{"compound": "RbICl4", "space_group": "#140", "method": "r2SCAN+rVV10 shifted to the HSE06 gap", "refractive index at 589 nm (across c)": 1.95, "refractive index at 589 nm (along c)": 2.25}
{"compound": "ZnIn2O4", "space_group": "#62", "method": "r2SCAN shifted to the HSE06 gap", "refractive index at 589 nm (along a)": 2.07, "refractive index at 589 nm (along b)": 2.03, "refractive index at 589 nm (along c)": 2.06}
{"compound": "MgNiF5", "space_group": "#14", "method": "r2SCAN+U shifted to the HSE06 gap", "refractive index at 589 nm (along c)": 1.52, "refractive index at 589 nm (perpendicular to the bc plane)": 1.66, "refractive index at 589 nm (along b)": 1.68}
{"compound": "NaPuW2O8", "space_group": "#82", "method": "r2SCAN shifted to the HSE06 gap", "refractive index at 589 nm (across c)": 2.05, "refractive index at 589 nm (along c)": 2.01}
{"compound": "Na2InUCl8", "space_group": "#10", "method": "r2SCAN+U shifted to the HSE06 gap", "refractive index at 589 nm (along b)": 1.61, "refractive index at 589 nm (at 36° from a)": 1.73, "refractive index at 589 nm (at 38° from c)": 1.80}
{"compound": "Na3La2NpTe6", "space_group": "C2/m", "method": "r2SCAN+rVV10 shifted to the HSE06 gap", "refractive index at 589 nm (nearly perpendicular to the ab plane)": 2.77, "refractive index at 589 nm (at 5° from a)": 3.08, "refractive index at 589 nm (along b)": 3.26}
{"compound": "BaPtCl4", "space_group": "#119", "method": "r2SCAN+rVV10 shifted to the HSE06 gap", "refractive index at 589 nm (across c)": 1.89, "refractive index at 589 nm (along c)": 1.70}
{"compound": "GaCrTiO6", "space_group": "#102", "method": "r2SCAN+U shifted to the HSE06 gap", "refractive index at 589 nm (across c)": 3.49, "refractive index at 589 nm (along c)": 2.96}
{"compound": "C11H9NO4", "space_group": "#2", "method": "r2SCAN+rVV10 shifted to the HSE06 gap", "refractive index at 589 nm (at 48° from c)": 1.58, "refractive index at 589 nm (along b)": 2.03, "refractive index at 589 nm (at 36° from a)": 2.08}
{"compound": "K2CuBr3", "space_group": "#62", "method": "r2SCAN+rVV10 shifted to the HSE06 gap", "refractive index at 589 nm (along a)": 1.78, "refractive index at 589 nm (along b)": 1.81, "refractive index at 589 nm (along c)": 1.77}
{"compound": "TlWOCl4", "space_group": "C2/m", "method": "r2SCAN+U+rVV10 shifted to the HSE06 gap", "refractive index at 589 nm (perpendicular to the bc plane)": 2.41, "refractive index at 589 nm (along c)": 2.59, "refractive index at 589 nm (along b)": 2.62}
{"compound": "Ni(NO3)2", "space_group": "#31", "method": "r2SCAN+U shifted to the HSE06 gap", "refractive index at 589 nm (along a)": 1.64, "refractive index at 589 nm (along b)": 1.68, "refractive index at 589 nm (along c)": 1.73}
{"compound": "PbHg2Cl6", "space_group": "#2", "method": "r2SCAN+rVV10 shifted to the HSE06 gap", "refractive index at 589 nm (at 22° from b)": 1.95, "refractive index at 589 nm (at 35° from c)": 2.04, "refractive index at 589 nm (at 45° from a)": 2.17}
{"compound": "Ni3V2O8", "space_group": "Cmce", "method": "r2SCAN+U shifted to the HSE06 gap", "refractive index at 589 nm (along a)": 2.33, "refractive index at 589 nm (along b)": 2.30, "refractive index at 589 nm (along c)": 2.32}
{"compound": "TlSrGaF6", "space_group": "#149", "method": "r2SCAN shifted to the HSE06 gap", "refractive index at 589 nm (across c)": 1.54, "refractive index at 589 nm (along c)": 1.52}
{"compound": "Cs3TlTe2O8", "space_group": "#164", "method": "r2SCAN shifted to the HSE06 gap", "refractive index at 589 nm (across c)": 1.83, "refractive index at 589 nm (along c)": 1.87}
{"compound": "C18H17FN2O", "space_group": "#2", "method": "r2SCAN+rVV10 shifted to the HSE06 gap", "refractive index at 589 nm (at 31° from a)": 1.63, "refractive index at 589 nm (at 23° from b)": 1.92, "refractive index at 589 nm (at 48° from c)": 2.00}
{"compound": "K2MnNp2Se6", "space_group": "#12", "method": "r2SCAN+rVV10 shifted to the HSE06 gap", "refractive index at 589 nm (along b)": 2.35, "refractive index at 589 nm (perpendicular to the ab plane)": 2.29, "refractive index at 589 nm (along a)": 3.08}
{"compound": "ZnPuO4", "space_group": "#30", "method": "r2SCAN shifted to the HSE06 gap", "refractive index at 589 nm (along a)": 2.44, "refractive index at 589 nm (along b)": 2.51, "refractive index at 589 nm (along c)": 2.54}
{"compound": "Rb2OsO2F4", "space_group": "#12", "method": "r2SCAN shifted to the HSE06 gap", "refractive index at 589 nm (at 38° from c)": 1.58, "refractive index at 589 nm (along b)": 1.60, "refractive index at 589 nm (at 39° from a)": 2.12}
{"compound": "Ag2Cr3TaS8", "space_group": "P2/m", "method": "r2SCAN shifted to the HSE06 gap", "refractive index at 589 nm (along c)": 3.49, "refractive index at 589 nm (along b)": 3.90, "refractive index at 589 nm (along a)": 4.29}
{"compound": "As2S3", "space_group": "#166", "experimental value": "As2S3 (amorphous): refractive index = 2.7 (at 500 nm, 298 K), refractive index = 2.4 (fiber glass)", "method": "r2SCAN+rVV10 shifted to the HSE06 gap", "refractive index at 589 nm (across c)": 6.10, "refractive index at 589 nm (along c)": 4.93}
{"compound": "NaYIn4S8", "space_group": "#160", "method": "r2SCAN shifted to the HSE06 gap", "refractive index at 589 nm (across c)": 2.67, "refractive index at 589 nm (along c)": 2.70}
{"compound": "Rb3Mn2SnCl9", "space_group": "#164", "method": "r2SCAN+U+rVV10 shifted to the HSE06 gap", "refractive index at 589 nm (across c)": 1.89, "refractive index at 589 nm (along c)": 1.90}
{"compound": "Cu2HfSe3", "space_group": "#12", "method": "r2SCAN shifted to the HSE06 gap", "refractive index at 589 nm (at 16° from a)": 3.39, "refractive index at 589 nm (along b)": 3.45, "refractive index at 589 nm (at 22° from c)": 3.66}
{"compound": "CuScSnS3", "space_group": "#11", "method": "r2SCAN shifted to the HSE06 gap", "refractive index at 589 nm (nearly perpendicular to the bc plane)": 3.27, "refractive index at 589 nm (along b)": 3.49, "refractive index at 589 nm (at 7° from c)": 3.80}
{"compound": "Sn2P5O15", "space_group": "#7", "method": "r2SCAN shifted to the HSE06 gap", "refractive index at 589 nm (nearly perpendicular to the ab plane)": 1.67, "refractive index at 589 nm (along b)": 1.71, "refractive index at 589 nm (at 7° from a)": 1.77}
{"compound": "LaTaO4", "space_group": "#15", "method": "r2SCAN shifted to the HSE06 gap", "refractive index at 589 nm (along b)": 2.04, "refractive index at 589 nm (at 58° from a)": 2.05, "refractive index at 589 nm (at 19° from c)": 2.12}
{"compound": "Cs2Zn2O3", "space_group": "C2/m", "method": "r2SCAN shifted to the HSE06 gap", "refractive index at 589 nm (perpendicular to the ab plane)": 1.92, "refractive index at 589 nm (along a)": 1.94, "refractive index at 589 nm (along b)": 1.98}
{"compound": "C14H20CaO2", "space_group": "Fdd2", "method": "r2SCAN+rVV10 shifted to the HSE06 gap", "refractive index at 589 nm (along a)": 1.67, "refractive index at 589 nm (along b)": 1.75, "refractive index at 589 nm (along c)": 1.73}
{"compound": "LaGaV2O8", "space_group": "#164", "method": "r2SCAN shifted to the HSE06 gap", "refractive index at 589 nm (across c)": 2.02, "refractive index at 589 nm (along c)": 2.05}
{"compound": "CuScSe2", "space_group": "P21/c", "method": "r2SCAN shifted to the HSE06 gap", "refractive index at 589 nm (at 28° from a)": 3.83, "refractive index at 589 nm (along b)": 3.91, "refractive index at 589 nm (at 15° from c)": 4.01}